Calculated properties

At the DFT (r2SCAN) level, the (110) Pd5Rh surface [No. 123] (7.7 Å thick film) shows a work function of 5.10 eV.
At the DFT (PBEsol) level, a (010) film of AgAuCuSn (about 9 Å thick (on the ordered crystal's own axes), with Ni for the outermost Ag) shows a work function of 4.68 eV.
At the hybrid DFT (HSE06) level, the (100) AgTi2 surface [No. 139] (5.8 Å thick film) shows a work function of 3.53 eV.
According to DFT (PBEsol), a slab cut parallel to the (100) plane of Ag5Pt2 (approximately 9 Å thick, {310} in cubic notation, with lithium replacing the outermost silver) has a work function of 4.56 eV.
According to DFT (r2SCAN), the (001) surface of Pd6CuAl2 [Fmmm] (18.2 Å film) has a work function of 4.81 eV.
According to DFT (PBEsol), the (110) Zr4CN3 surface [No. 123] (11.5 Å thick film) has a work function of 2.59 eV.
At the DFT (r2SCAN) level, the (100) Pt7ZrGe2 surface [No. 139] (4.0 Å thick film) shows a work function of 4.88 eV.
According to TM, the (100) face of PtB (platinum monoboride) [No. 139] (5.7 Å thick film) has a work function of 4.95 eV.
At the SOGGA level, the (10-10) Mn3Hf2Ge surface [No. 194] (12.8 Å thick film) shows a work function of 4.09 eV.
According to hybrid DFT (HSE06), a slab cut parallel to the (10-11) plane of Rh2Cr2C (thickness t ≈ 9 Å (ordered-cell indices), Mo substitution at the outermost Cr sites) has a work function of 4.36 eV.
At the HSE12+SOC level, a Cl atom occupying a Se lattice site (Cl_Se) (next to 1 Nb and 2 Ti) in a sheet of TiNb2Se6 (substitution level 1/18) shows a work function of 5.18 eV.
According to vdW-DF3-opt2, a slab cut parallel to the (11-20) plane of In3Te2 (thickness ≈ 9 Å, Ga substituted for the outermost In) has a work function of 4.57 eV.
At the BEEF-vdW level, the (110) In3Se2S2 surface [No. 12] (7.4 Å thick film) shows a work function of 5.24 eV.
At the optPBE-vdW level, the (0001) surface of ScPt3Ga3 [R-3] (11.7 Å film) shows a work function of 3.27 eV.
At the DFT (PBEsol) level, the (0001) face of Co2Se3 (cobalt(III) selenide) [No. 167] (7.7 Å thick film) shows a work function of 5.11 eV.
At the rev-vdW-DF2 level, the (100) RuCaAsF surface [No. 129] (8.1 Å thick film) shows a work function of 4.01 eV.